Simulation summary

| formula | space group | case | method | remark | result |
|---|---|---|---|---|---|
| ZnNb2Hf2 | I4/mmm | (110) face, 7.0 Å thick layer | r²SCAN | - | calculated band gap 0.00 eV |
| MgSc2HfN4 | P2/m | - | HSE | - | calculated widest gap near the Fermi level 0.757 eV; calculated gap between filled and empty levels 0.757 eV |
| Mn2PtNi9 | Cmmm | neutral Ni vacancy (site 3 of 4), 24-atom cell, from the pure elements | SevenNet-l3i5 (machine-learned potential) | - | defect formation energy 1.21 eV |
| ordered Al0.5In0.5N | P3m1 | - | MS2 | - | volume 12.9 Å³ per atom |
| Ga3Ni2Mn | P4/mmm | (110) face, 7.7 Å thick layer | N12 | doubtful | density of states within about 0.2 eV of the Fermi level 0.534 states/eV per atom |
| Ni6Zn8Ga | R-3 | (0001) surface, 9.7 Å film | PBEsol+DMFT | - | largest lasting moment of a d shell in the paramagnet 0.053 μB; largest instantaneous moment of a d shell 0.901 μB; mass enhancement of the quasiparticles 1.168 |
| GaIr3Ni3Fe5 | C2 | - | r²SCAN | doubtful | volume 12.7 Å³ per atom |
| AgCu15Al4 | P4/mmm | - | PET-OMat-S (machine-learned potential) | - | bulk modulus 126 GPa |
| FeAlGe | P4/nmm | - | rev-vdW-DF2 | doubtful: it includes the strain energy of another functional's geometry | energy of formation -0.28 eV per atom |
| AuPd2Y2 | P4/mbm | (100) face, 3.7 Å thick layer | r²SCAN | - | work function 3.71 eV |
| CrLiCs2Br6 | P-3m1 | (10-10) face, 12.9 Å thick layer | HSE | - | ionization potential 6.29 eV |
| Bi2Si3O9 | P63/m | V substituting for Bi, 1 in 4 | HSE | doubtful: it includes the strain energy of another functional's geometry | substitution energy -2.15 eV |